Calculated properties

a slab model of the monoclinic ZrO2 (010) surface (P21/c, free-standing, 12 cation layers) (nothing adsorbed on either face) was studied in one-shot HSE06 on r2SCAN+rVV10 orbitals and geometries (remark: not checked against measurements), where its specific surface energy (mean of both faces) equals 1.32 J/m^2 and its relative energy ΔE referenced to monoclinic P21/c bulk equals 184.0 meV per cation.
Within r²SCAN, a Ga atom (bonded to 4 O; 3.50 Å from the defect) at an O vacancy holding one H (charge +1; as H on metal; the missing O was bonded to 1 In, 1 Ga and 1 Zn; nearest metals Ga at 1.7 Å, Zn at 2.0 Å, In at 2.3 Å, Ga at 2.8 Å and Ga at 3.3 Å) in reduced-density amorphous InGaZnO4 (ρ = 5.53 g cm⁻³) (remark: not checked against measurements; a learned potential made the glass; includes a lasting rearrangement of the glass; without the cell's charged background, about 0.2 eV higher per unit of positive charge; with the core hole its sign may differ) is found to have a Ga 1s XPS binding energy shift (initial-state approximation) referenced to the mean of all Ga sites in the defect-free film of 0.32 eV and a Ga 1s BE shift (initial state only, same atom, defective minus pristine) of -0.03 eV.
SiCl2I_ads → SiCl2_ads + I_ads on silicon-terminated TaSi2(10-12) was studied in harmonic transition-state theory on RPBE//rev-vdW-DF2, where its log10 of the forward rate coefficient in s⁻¹ at 200 °C equals 11.5, its log10 of the forward rate coefficient in s⁻¹ at 300 °C equals 11.7 and its log10 of the forward rate coefficient in s⁻¹ at 400 °C equals 11.9.
The reaction OH* + Si(nBu)(OH)3 → C4H11O3Si* + H2O (Si(nBu)(OH)3 = butyltrihydroxysilane) on amorphous Al2O3 with 7.2 OH per nm² (1.11 nm² cell, gas at 10 Pa) was studied in transition-state theory on r2SCAN+rVV10 (remark: this method missed its lab check on sticking probabilities; one patch of a glass that a learned potential made; the slab has a lower form; with estimated vibrations), where its log10 of the net turnover frequency in s⁻¹ at 150 °C, neglecting competing reactions equals -0.2, its log10 of the net turnover frequency in s⁻¹ at 250 °C, neglecting competing reactions equals 3.0, its log10 of the net turnover frequency in s⁻¹ at 350 °C, neglecting competing reactions equals 3.9 and its log10 of the net turnover frequency in s⁻¹ at 450 °C, neglecting competing reactions equals 3.5.
Methanethiol adsorbed on NH2/NH-terminated amorphous Si3N4 (4.3 NH2/nm², 4.3 NH/nm²) (10 Pa gas pressure, 1.16 nm² cell) was studied in transition-state theory on rev-vdW-DF2//r2SCAN+rVV10 (remark: not checked against measurements; one patch of a glass that a learned potential made; the slab has a lower form), where its log10(θ) at adsorption-desorption equilibrium for the intact molecule, 250 °C, reactions ignored equals -6.8.
Within r2SCAN+rVV10, the reaction BH3(g) → BH2* + H* (dissociative adsorption) at the two atoms of one dimer (bare Si and bare Si) on clean Si(001)-(2×1) with one Ga atom in the nearest equivalent top-layer site not bonded to the reaction site (slab model with a 2.36 nm² lateral cell) (remark: this method missed its lab check on barriers) is found to have a ΔE‡ (from the adsorbed state) of 0.08 eV, a ΔE‡ measured from the infinitely separated reactants of -2.11 eV and an Ea,rev of 0.04 eV.
the reaction Si(CH3)(N(C(CH3)(NCH(CH3)2))(CH(CH3)2))* → iPr-amd* + SiCH3* on Co(0001) (iPr-amd: N,N'-diisopropylacetamidinate) was studied in optB88-vdW//rev-vdW-DF2 (remark: the same calculation in rev-vdW-DF2 missed its lab check), where its barrier height from the adsorbed reactant to the transition state equals 0.30 eV.
Within rev-vdW-DF2//r2SCAN+rVV10, Mo(CO)6 adsorbed on a full inhibitor layer of iodoethane (bound by EtI → C2H4* + I* + ½ H2; 2.7 per nm²) on clean W(110) (1.48 nm² of surface per supercell) (remark: not checked against measurements) is found to have an adsorption energy for molecular (undissociated) adsorption, negative if favorable of -0.37 eV.
F at the Σ11 (113) symmetric tilt grain boundary about [1-10] in bcc Mo (1 solute atom per 0.99 nm²) was studied in r²SCAN (remark: this method missed its lab check), where its lowest segregation energy, referenced to a substitutional site in bulk Mo (negative values favour segregation) equals -2.75 eV.
Within r2SCAN+rVV10, the reaction aniline → NHPh* + H* (by N-H scission, on the surface's metal atoms) on bare tetragonal W2N(001), of the β-Mo2N type (1.46 nm² cell) (remark: not checked against measurements; the slab has a lower form) is found to have a reaction energy with the products still adsorbed, referenced to the separated reactants of -4.02 eV.
Within PBEsol on HSE06 geometries, a nearest-neighbor F_O–F_i pair in quartz (silica) in P3221 (charge -1, spin 1/2, about C1 symmetry, nucleus: Si with 3 O at 1.63 to 1.65 Å, with the most spin) (remark: this charge is never the stable one; the isotropic part lacks core polarization) is found to have a ²⁹Si isotropic hyperfine coupling constant of -1197 MHz and an anisotropic part b of the silicon-29 hyperfine interaction (where A∥ = a + 2b) of -49.1 MHz.
The point defect v_Si in hafnon (hafnium silicate) (μ_tot(q = +2) = 4 μB, μ_tot(q = +1) = 3 μB, q = +1 in a metastable atomic configuration) was studied in HISS (remark: the same atoms are lower as another defect; such barriers missed their lab check, and real ones can be far lower), where its classical thermal barrier for hole capture from the 1D configuration-coordinate model, starting charge state +1 equals 0.02 eV and its activation barrier for capture of a hole at charge +1, Marcus model equals 0.02 eV.